DFT results

[DFT (r2SCAN)] BaAgScSe₂S in Cmcm: electron effective mass m_n* (density of states) = 0.93 m0, CB effective density of states at 300 K = 2.3e+19 cm^-3, splitting between the lowest and second-lowest conduction bands = 0.13 eV, m_h = 0.64 m0, hole DOS effective mass = 0.70 m0, effective density of states in the valence band at 300 K = 1.5e+19 cm^-3